Computed values

When the reaction O-Ge(OEt)3* + NH3 → O-Ge(NH2)(OEt)2* + EtOH (co-reactant's ligand exchange; following O-H* + Ge(OEt)4 → O-Ge(OEt)3* + EtOH; the grafted Ge is bonded to one O of the surface) on α-cristobalite SiO2(101) with a single-silanol surface concentration of 4.9 × 10¹⁴ cm⁻² (simulation cell of area 1.63 nm²) is calculated with transition-state theory on HSE06-D3(BJ)//r2SCAN+rVV10 with a CCSD(T) cluster correction (remark: r2SCAN+rVV10 missed its lab check on barriers; a higher saddle may lie on the way; the products lie above the transition state), the log10 of the barrier-crossing rate in s⁻¹ per vacant site from the gas phase at 100 °C and 1 Torr is -3.7, the log10 of the barrier-crossing rate in s⁻¹ per vacant site from the gas phase at 200 °C and 1 Torr is -2.8, the log10 of the barrier-crossing rate in s⁻¹ per vacant site from the gas phase at 300 °C and 1 Torr is -2.2, the log10 of the barrier-crossing rate in s⁻¹ per vacant site from the gas phase at 400 °C and 1 Torr is -1.8, the decadic logarithm of the unimolecular rate constant (s⁻¹) for reaction of the adsorbed complex at 100 °C is -2.0 and the decadic logarithm of the unimolecular rate constant (s⁻¹) for reaction of the adsorbed complex at 200 °C is 0.8.